First-principles data

Formula & System & Theory & Remark & Result \\
\hline
elementary step AlH(CH$_{3}$)$_{2}$* → AlH(CH$_{3}$)* + CH$_{3}$* on IrAl(110) (Al/Ir termination) precovered with 7.8 CH$_{3}$ per nm² & simulation cell of 1.02 nm² in the surface plane & RPBE//rev-vdW-DF2 & this method puts whole depositions too far uphill; an adsorbed state may be short-lived; the surface itself rearranges; the layer rearranges into a higher form than its reference, and a lower one may exist & reaction energy (each species adsorbed separately) 1.31 eV \\
the reaction SiH3CH3* → CH3* + SiH3* on Si-terminated CoSi2(111) precovered with 3.6 CO per nm² & 1.12 nm² cell & r2SCAN+rVV10//rev-vdW-DF2 & not checked against measurements & reaction energy (each species adsorbed separately) -0.67 eV \\
α-cristobalite SiO2(101) with 4.9 single silanols per nm² & reaction Ga-O-H* + SiH(NMe2)3 → Ga-O-SiH(NMe2)2* + HNMe2 (next cycle's ligand exchange; following O-H* + GaMe3 → O-GaMe2* + CH4 and then O-GaMe2* + H2O → O-GaMe(OH)* + CH4 and then O-GaMe(OH)* + H2O → O-Ga(OH)2* + CH4; the grafted Ga is bonded to one O and one OH of the surface), 1.63 nm² cell & r2SCAN+rVV10 & not checked against measurements; the by-product is still bonded; the starting surface has a lower form & reaction energy (from the separated reactants to the adsorbed products, before desorption) -0.97 eV \\
Si-rich a-SiN:H with 13 at.% H (Si$_{52}$N$_{56}$H$_{16}$ model) & reaction Si-Si + NH3 → Si-NH2 + H-Si of one molecule with one Si-Si bond, at a 2.34 Å bond chosen as representative, where the Si under attack is bound to 3 N and 1 Si and the departing Si to 2 N and 2 Si, the latter's back bonds at 98°, 118° and 121° to the bond & rev-vdW-DF2 on r2SCAN+rVV10 geometries & the same calculation in r2SCAN+rVV10 missed its lab check on reaction energies; the glass is a bond-switching model; other bonds change too & reaction energy (from the free gas and the empty glass, negative if favourable) 1.23 eV \\
clean Cu(110) & reaction SiH2Cl2 → SiH2Cl* + Cl* (dissociative adsorption), 1.08 nm² slab cell & rev-vdW-DF2//r2SCAN+rVV10 & not checked against measurements; other bonds change too & reaction energy (from the separated reactants to the product) -1.71 eV \\
the reaction CH3I* → CH3* + I* on Pt(111) & - & r2SCAN+rVV10//rev-vdW-DF2 & not checked against measurements & reaction energy (each species adsorbed separately) -1.53 eV \\
hydroxylated rutile SnO2(110), with 4.7 terminal OH and 4.7 bridging OH per nm² & reaction O-H* + InMe2(dmp) → O-InMe(dmp)* + CH4 (first ligand exchange; dmp = 3-dimethylaminopropyl), 1.29 nm² cell & r2SCAN+rVV10 & not checked against measurements; other bonds change too; sensitive to the slab's thickness & reaction energy (from the separated reactants to the separated products) -1.93 eV; reaction energy (from the separated reactants to the adsorbed products, before desorption) -2.13 eV; desorption energy of the gaseous product 0.20 eV \\
amorphous Si2N2O with 1.7 NH2, 3.4 OH and 3.4 NH per nm² & etch step (*NH)(*O)SiF2 + HCl(g) → (*NH)SiClF2 + *OH (HCl breaking the Si-O back bond; once the site has reacted with 1 HF), at the Si that starts bonded to F at 1.58, F at 1.60, O at 1.62 and N at 1.68 Å, whose 1.62 Å bond breaks, 1.18 nm² cell & r2SCAN+rVV10 & not checked against measurements; its edge-sharing tetrahedra may be unusually reactive; one patch of a glass that a learned potential made; one site of one small amorphous model; the surface is metastable, as it has a lower form & reaction energy (from the separated reactants to the product) 0.11 eV \\
hydrogenated amorphous silicon, with 10% H (modelled as H12Si108) & reaction Si-Si + H2S → Si-SH + H-Si of one molecule with one Si-Si bond, at one 2.39 Å bond picked for a low transition state, with the attacked Si bonded to 4 Si, and the leaving Si to 4 Si at angles of 94°, 120° and 124° to the bond & rev-vdW-DF2 on r2SCAN+rVV10 geometries & the same calculation in r2SCAN+rVV10 missed its lab check on reaction energies; a learned potential made the glass; some cells of the glass have a lower form & reaction energy (from the free gas and the empty glass, negative if favourable) -0.01 eV \\
cleavage of adsorbed SiH$_{3}$CH$_{3}$ to adsorbed SiH$_{2}$CH$_{3}$ plus adsorbed H on Ru/Si-terminated CsCl-type RuSi(110) precovered to 3.1 PF$_{3}$ per nm² & simulation cell of 0.97 nm² in the surface plane & RPBE//rev-vdW-DF2 & not checked against measurements; it may split as it lands & reaction energy (each species adsorbed separately) -0.09 eV \\
HCN* dissociation to CH* + N* on the Ti$_{5}$Si$_{3}$(0001) surface exposing both Si and Ti & - & RPBE//rev-vdW-DF2 & not checked against measurements; the program warned about an electronic state; an adsorbed atom has sunk below the surface & reaction energy (each species adsorbed separately) -1.87 eV \\
fluorinated α-Al2O3(0001), with 15.3 F per nm² & ligand transfer F* + SiBr4 → Br* + SiFBr3, which hands Br to a top Al atom (originally bonded to 3 O and 3 F), 1.37 nm² cell & RPBE//r2SCAN+rVV10 & not checked against measurements; a surface atom is also pulled from its site & reaction energy (from the separated reactants to the adsorbed products, before desorption) 1.90 eV \\
Ta(110) bearing 0.8 terrace Br per nm² & etch step *Ta + *Br → TaBr(g) (the Ta is an adatom, and takes Br from the terrace), lateral cell area of 1.23 nm² & RPBE//r2SCAN+rVV10 & not checked against measurements; its electronic state is in doubt; the product is barely a minimum & reaction energy (to the adsorbed products, before desorption) 0.40 eV \\
decomposition of surface-bound SiBrI$_{2}$ to surface-bound SiBrI and I on Si-terminated ZrSi$_{2}$(021) (c < a < b) & - & optB88-vdW//rev-vdW-DF2 & not checked against measurements & reaction energy (each species adsorbed separately) -0.88 eV \\
Al(CH$_{3}$CH(CH$_{2}$)CH$_{3}$)* decomposition to Al* and CH$_{3}$CH(CH$_{2}$)CH$_{3}$* on aluminum-terminated NiAl(100) & - & rev-vdW-DF2 & this method puts whole depositions too far uphill & reaction energy (each species adsorbed separately) -0.28 eV \\
Cl elimination from adsorbed cyclo[CH(SiCl)CHCHCHCH] to adsorbed cyclo[CH(Si)CHCHCHCH] plus adsorbed Cl on the Si-terminated Mo$_{5}$Si$_{3}$(110) surface & - & RPBE//rev-vdW-DF2 & not checked against measurements & reaction energy (each species adsorbed separately) -0.12 eV \\
reaction Ni(EtCp)2* + O* → Ni(EtCp)* + cyclo[C(CH2CH3)(O)CHCHCHCH]* on Ni(111) & - & rev-vdW-DF2 & this method puts whole depositions too far uphill & reaction energy (each species adsorbed separately) -0.78 eV \\
amorphous La2Hf2O7 & reaction Hf-O + H2 → Hf-H + H-O of one molecule with one Hf-O bond, at one 2.15 Å bond picked for a low transition state and for a low product, with the attacked Hf bonded to 6 O, and the leaving O to 2 Hf and 2 La at angles of 90°, 123° and 126° to the bond & r2SCAN+rVV10 & this method missed its lab check on reaction energies; a learned potential made the glass; other bonds change too; the search is unsure in glasses with a metal; the energy may include a settling of the glass & reaction energy (from the free gas and the empty glass, negative if favourable) -0.02 eV \\
splitting of surface-bound SiHOCH(CH$_{3}$)$_{2}$ into surface-bound SiOCH(CH$_{3}$)$_{2}$ and one hydrogen adatom on the silicon/titanium-terminated (131) face of C54 TiSi$_{2}$ (a-axis shortest, c-axis longest) & - & RPBE//rev-vdW-DF2 & not checked against measurements & reaction energy (each species adsorbed separately) 0.06 eV \\
CO decomposition (CO* → C* + O*) on Si-terminated NiSi$_{2}$(111) predosed with 15.6 Si per nm² & simulation cell of 1.15 nm² in the surface plane & optB88-vdW//rev-vdW-DF2 & not checked against measurements; the surface itself rearranges; an adsorbed state may be short-lived & reaction energy (each species adsorbed separately) -0.47 eV \\
clean ($\bar{1}$11)-oriented slab of monoclinic ZrO$_{2}$ & etch step *OH + *OH → *O + H2O(g) (H2O forming from OH and a neighbouring OH; once the site has reacted with 2 HCl), lateral cell area of 1.33 nm² & ωB97M-V//r2SCAN+rVV10 & not checked against measurements; other bonds change too; the initial surface may have a lower form & reaction energy (to the separated products, at the best site found) 1.36 eV \\
the reaction SiIOC(CH3)(CHC(CH3)(O))* → acac* + SiI* on Ni/Si-terminated NiSi(010) (axes b < a < c) & acac: acetylacetonate & r2SCAN+rVV10//rev-vdW-DF2 & not checked against measurements & reaction energy (each species adsorbed separately) -0.37 eV \\
unpassivated 4H-SiC(11$\bar{2}$0) & etch step ClF3(g) → ClF (near the surface, with no covalent bond to it) + 2 F (each on 1 Si) (ClF3 breaking its Cl-F bond), lateral cell area of 1.07 nm² & rev-vdW-DF2//r2SCAN+rVV10 & not checked against measurements; its electronic state is in doubt & reaction energy (from the separated reactants to the product) -6.84 eV \\
reaction H2* + Cl* → HCl* + H* on Al/Cu-terminated η2-CuAl(001) (axes b < c < a) & - & optB88-vdW//rev-vdW-DF2 & not checked against measurements & reaction energy (each species adsorbed separately) 1.35 eV \\
otherwise unpassivated AlSb(110) surface & reaction Cl* + H* → HCl(g) (recombinative desorption) at two bonded surface atoms (Al-Cl and Sb-H), 1.61 nm² slab cell & HSE06-D3(BJ)//r2SCAN+rVV10 & not checked against measurements & reaction energy (to the separated products) 1.71 eV; reaction energy (to the adsorbed products, before desorption) 1.28 eV; desorption energy of the gaseous product 0.43 eV \\
otherwise H-passivated Ge(001)-2×1 surface & reaction CH2CH(CH3)2* → H* + CH2C(CH3)2(g) (β-hydride elimination; the group's β H atom goes to the Ge atom that bore the alkyl) at the two atoms of one dimer (Ge-CH2CH(CH3)2 and Ge-H), 2.56 nm² slab cell & HSE06-D3(BJ)//r2SCAN+rVV10 & not checked against measurements & reaction energy (to the separated products) 1.53 eV; reaction energy (to the adsorbed products, before desorption) 1.19 eV; desorption energy of the gaseous product 0.34 eV \\
reaction HCOOH* → HCO* + OH* on Ru(0001) precovered with 3.1 Me-amd per nm² & 1.59 nm² cell, Me-amd: N,N'-dimethylacetamidinate & optB88-vdW//rev-vdW-DF2 & not checked against measurements; an adsorbed state may be short-lived & reaction energy (each species adsorbed separately) -0.44 eV \\
O$_{2}$* → 2 O* on hfac-precovered Rh(211) (1.7 hfac nm⁻²) & 1.78 nm² cell, hfac: hexafluoroacetylacetonate & r2SCAN+rVV10//rev-vdW-DF2 & not checked against measurements; the layer has a lower arrangement that the search missed; the search may have missed a lower arrangement of the layer; the slab's lower magnetic state isn't used & reaction energy (each species adsorbed separately) -2.71 eV \\
amorphous Ta3N5 & reaction Ta-N + H2 → Ta-H + H-N of one molecule with one Ta-N bond, at one 2.01 Å bond picked as typical, with the attacked Ta bonded to 6 N, and the leaving N to 4 Ta at angles of 87°, 94° and 152° to the bond & PBE0-D3(BJ) on r2SCAN+rVV10 geometries & the same calculation in r2SCAN+rVV10 missed its lab check on reaction energies; a learned potential made the glass; other bonds change too; the search is unsure in glasses with a metal; the attacked bond doesn't fully break & reaction energy (from the free gas and the empty glass, negative if favourable) 0.91 eV \\
MgF2(110) & ligand transfer F* + BCl3 → Cl* + BFCl2, which hands Cl to a top Mg atom (originally bonded to 5 F; already with 1 Cl in place of as many F), 1.58 nm² cell & r2SCAN+rVV10 & not checked against measurements; the product has a lower form & reaction energy (from the separated reactants to the separated products) 0.45 eV; desorption energy of the gaseous product 0.81 eV \\
the reaction H2O2* → OOH* + H* on Ir(111) precovered with 1.9 (EtCp) per nm² & 1.61 nm² cell & optB88-vdW//rev-vdW-DF2 & not checked against measurements; an adsorbed state may be short-lived & reaction energy (each species adsorbed separately) -0.09 eV \\
hydrogenated amorphous SiC with 42 atomic percent hydrogen (simulated as Si$_{40}$C$_{44}$H$_{60}$) & reaction Si-C + CH3OH → Si-OCH3 + H-C of one molecule with one Si-C bond, min. found across such bonds & r2SCAN on r2SCAN+rVV10 geometries & the same calculation in r2SCAN+rVV10 missed its lab check on reaction energies; the glass is a bond-switching model & reaction energy (from the free gas and the empty glass, negative if favourable) -1.29 eV \\